Simulation summary

Task: estimate the HSE result for the B-B pair (B$_\text{C}$–B$_\text{C}$) in 4H-carborundum (lowest-energy structure taken separately for each charge) (remark: a charge isn't stable at this strain; not checked against measurements).
Answer: (+1/0) charge transition level above the VBM at -1% strain under uniaxial stress along [100], most favorable defect orientation -0.010 eV

Task: estimate the HSE result for the F-H pair (F$_\text{O}$–H$_\text{i}$) in rhombohedral lanthanum aluminium oxide (lowest-energy structure taken separately for each charge) (remark: rough, as the host's stress is far from linear; the pair may not be bound; it may have changed its form; not checked against measurements).
Answer: (+2/0) charge transition level above the VBM at -1% strain under uniaxial stress along [100], most favorable defect orientation 3.783 eV and (+2/0) charge transition level above the VBM at +1% strain under uniaxial stress along [100], most favorable defect orientation 3.748 eV